Calculated properties

AM05 run on PdNiSn4 (P4/mmm, No. 123) finished: volume = 21.0 Å³ per atom
AM05+U run on BaTiMnAs2O (Pmmm) finished: magnetic moment per atom = 0.77 μB per atom
HSE run on CrTe2 (Pa-3, No. 205) finished: calculated band gap E_g = 0.00 eV
GGA-PBEsol run on Ta3Al2Si4 (C2, No. 5) finished: minimum optical phonon frequency ω_min at the Γ point (imaginary modes negative) = 87.72 cm^-1, electron-phonon interaction constant lambda = 0.148, electronic mean free path ℓ at 300 K = 23.74 nm
r2SCAN+D3(BJ) run on Ta2TiSi3C6 (P3m1, No. 156) finished: volume = 11.9 Å³ per atom
SevenNet-0 (machine-learned potential) run on CsRb2BiF6 (R3) finished: volume = 23.8 Å³ per atom
LAK run on AgInSSe (Cc, No. 9) (remark: doubtful: it includes the strain energy of another functional's geometry) finished: E_f = -0.66 eV/atom
HSE06+D3 run on F (Fmmm, No. 69), 1 GPa (remark: doubtful: two programs disagree under rVV10) finished: relative change in volume ΔV/V_0 = -10.23 %